compound; space group; system; functional; remark; result
α-cristobalite SiO2(101) surface with 4.9 single silanols/nm²; -; etch step (*NH)SiF2(CH3) + HF(g) + NH3(g) → *NH2 + NH3(g) + SiF3(CH3)(g) (HF breaking the last Si-N back bond, with NH3 as the proton's relay), lateral cell size: 1.63 nm²; r2SCAN+rVV10; -; length of the new N-H bond in the product 1.01 Å
product complex (PC) for TiHBr3 + H2 → TiH2Br2 + HBr (protolysis, gas phase); -; singlet spin state; r2SCAN-D4//ωB97X-D3(BJ); not checked against measurements; enthalpy at 298 K relative to the separated reactants 181.3 kJ/mol
HZO; Pc; O vacancy neighboring W replacing Hf (V_O–W_Hf), polar orthorhombic phase, Hf and Zr in alternate (001) planes, charge 0, spin 1, on the O site with 2 Hf and 2 Zr at a mean 2.19 Å, about C1 symmetry, nucleus: W with 6 O at 2.07 to 2.17 Å, part of the defect and with the most spin; PBEsol on HSE06 geometries; "transition-metal guests' couplings missed their lab check; much of the isotropic part may be the PAW potential's error; the PAW potential made test molecules' isotropic parts too large; the orbital term is left out, and may be large; the isotropic part lacks core polarization"; isotropic ¹⁸³W hyperfine coupling a -92.8 MHz
h-boron nitride; P63/mmc; N vacancy neighboring Si replacing B (V_N–Si_B), at the measured lattice, charge +1, spin 1/2, about C2 symmetry, nucleus: N with 3 B at 1.42 to 1.47 Å, 1.42 Å from the atom with the most spin, mean of 2 alike; r2SCAN on HSE06 geometries; in a test radical the isotropic part was over 25% off the all-electron value; "isotropic ¹⁴N hyperfine coupling a 2.57 MHz; axial ¹⁴N hyperfine coupling b (A∥ = a + 2b) 0.92 MHz"
ZrO2 on Al2O3 (both amorphous); -; "O atom (bonded to 1 Al at 1.86 Å and 2 Zr at 2.09 to 2.14 Å; 0.3 Å from the defect's centre; 0.1 Å into the amorphous ZrO2 from the interface) at an O vacancy (charge +2; 0.1 Å into the amorphous Al2O3 from the interface) in a stack"; PBEsol ΔSCF on HSE06 geometries; "atoms' shifts narrowly missed their lab check; one small model of the interface; includes a wider rearrangement of the stack; atoms move off their sites; the defect has rebonded away from its first site"; "core-level O 1s binding-energy shift (relative to the mean line inside the amorphous ZrO2 without the defect) 0.88 eV; initial-state part of the O 1s shift (relative to the mean line inside the amorphous ZrO2 without the defect) 0.57 eV; final-state (screening) part of the O 1s shift (relative to the mean line inside the amorphous ZrO2 without the defect) 0.31 eV"
the reaction Ni(dmap)* → Ni* + dmap* on Al-terminated Ni2Al3(10-11); -; dmap: 1-dimethylamino-2-propoxide; RPBE//rev-vdW-DF2; this method puts whole depositions too far uphill; reaction energy (each species adsorbed separately) 0.25 eV
a-InGaZnO4 containing one V_O (cooling rate = 270 K/ps); -; over 32 sampled electron-trap-capable sites, EC − EF = 0 eV; DD-PBE0; "a learned potential made the glass; not checked against measurements"; share of sites whose stable charge is +2 28 %
the reaction Ir(MeCp)(cod)* → Ir(MeCp)* + cod* on Ir(211) precovered with 7.7 NH per nm²; -; 1.82 nm² cell, cod: 1,5-cyclooctadiene; optB88-vdW//rev-vdW-DF2; "the same calculation in rev-vdW-DF2 missed its lab check on clean surfaces' barriers; DFT didn't follow the whole path; it binds differently on the clean surface; the clean surface's value is doubtful"; energy of the transition state less that on the clean surface, both relative to the gas 3.63 eV
gas-phase dissociative ionization e⁻ + Se(NH2)(OtBu) → Se(OtBu)⁺ + NH2 + 2 e⁻; -; -; B2GP-PLYP-D3(BJ)//ωB97X-D3(BJ); not checked against measurements; thermochemical threshold energy at 0 K 10.60 eV
gallium(III) phosphide; -; As replacing Ga (As_Ga), total spin moment of 0 μB in the +2 charge state and 1 μB in the +1 charge state; DD-r2SCAN; the same atoms are lower as another defect; "transition level above valence band (+2/+1) 0.74 eV; transition level below conduction band (+2/+1) 1.61 eV"
In-Ga-Zn oxide (amorphous, 5:1:3 metal atomic ratio); -; In atom (bonded to 6 O at 2.12 to 2.42 Å), pristine structure from quench run 6; HSE06 on r2SCAN geometries; "such values missed their lab check, which had only other elements; a learned potential made the glass"; quadrupole coupling C_Q of ¹¹⁵In -166 MHz
Si at the Σ5 (310)[001] symmetric tilt grain boundary in bcc Ta; -; one solute atom per 1.04 nm²; RPBE; "only its sign in r2SCAN was checked against measurements; the cut leaves faces that lie above the crystal's plain ones"; Rice-Wang change in the work of separation per solute atom (negative if embrittling) (solute left where the cleavage finds it) -0.56 eV
Si(100)-(2×1):F with F–Si–Si–F dimers; -; "N atom (bonded to 2 C and Hf; N-C 1.45 Å, N-Hf 2.06 Å) of intact adsorbed HfCp(NMe2)3, surface concentration Γ = 0.85 nm⁻²"; r2SCAN+rVV10; "partly dissociated, with a bond stretched by over 18%; at best metastable, as a reacted form is lower"; height above the adsorbate-free surface's top heavy atom 3.2 Å
CaMgSi2O6 (amorphous); -; reaction Si-O + NH3 → Si-NH2 + H-O of one molecule with one Si-O bond, at one 1.6 Å bond picked as typical, with the attacked Si bonded to 4 O, and the leaving O to 1 Si, 1 Mg and 1 Ca at angles of 118° and 144° to the bond; rev-vdW-DF2 on r2SCAN+rVV10 geometries; "the same calculation in r2SCAN+rVV10 missed its lab check on reaction energies; a learned potential made the glass; other bonds change too; the search is unsure in glasses with a metal"; reaction energy (from the free gas and the empty glass, negative if favourable) 1.06 eV
the gas-phase ligand exchange WH(O)Cl3 + SiH4 → WH2(O)Cl2 + SiH3Cl; -; -; transition-state theory with Eckart tunneling on PBE0-D3(BJ)//ωB97X-D3(BJ) (ωB97X-V for some structures); "not checked against measurements; part of the path wasn't followed, so the barrier may be higher"; "log10 of the rate constant in cm³ molecule⁻¹ s⁻¹ (100 °C, high-pressure limit) -23.1; log10 of the rate constant in cm³ molecule⁻¹ s⁻¹ (200 °C, high-pressure limit) -21.1; log10 of the rate constant in cm³ molecule⁻¹ s⁻¹ (300 °C, high-pressure limit) -19.8; log10 of the rate constant in cm³ molecule⁻¹ s⁻¹ (400 °C, high-pressure limit) -18.8"
a free-standing (100) film of 6 cation layers cut from polar orthorhombic (Pca21) HfO2; -; polar axis c, 1×2 cell, bare, doped with 2 Sm for Hf and 1 O vacancy per 51 Å² cell, dopants in the second cation layer; r2SCAN+rVV10; not checked against measurements; "mean change on doping in the bond vectors of cation layer 1 (counted from the face near the dopants) 0.43 Å; mean change on doping in the bond vectors of cation layer 2 (counted from the face near the dopants) 0.37 Å; mean change on doping in the bond vectors of cation layer 3 (counted from the face near the dopants) 0.11 Å; mean change on doping in the bond vectors of cation layer 4 (counted from the face near the dopants) 0.03 Å; mean change on doping in the bond vectors of cation layer 5 (counted from the face near the dopants) 0.01 Å; mean change on doping in the bond vectors of cation layer 6 (counted from the face near the dopants) 0.01 Å"